Ti₃Au₄ in I4/mmm, tetragonal
functional: PET-OMat-S (machine-learned potential)
Hill shear modulus: 56.25 GPa
isotropic Young's modulus in the Voigt–Reuss–Hill (VRH) scheme: 149.1 GPa
elastic modulus C11: 172.7 GPa
elastic modulus C12: 137.3 GPa
elastic modulus C13: 107.9 GPa
elastic modulus C33: 228.7 GPa